Simulation summary

MoPt2-type VPt<sub>2</sub> in No. 71, -0.75% isotropic strain within the (010) plane by HSE06 hybrid DFT -> D(E) averaged from about 0.2 eV below to about 0.2 eV above E<sub>F</sub> 0.472 states/eV per atom, average v<sub>F</sub> 6.777 10⁵ m/s, E<sub>strain</sub> 1.627 meV per atom, mean in-plane stress (negative in compression) -2.652 GPa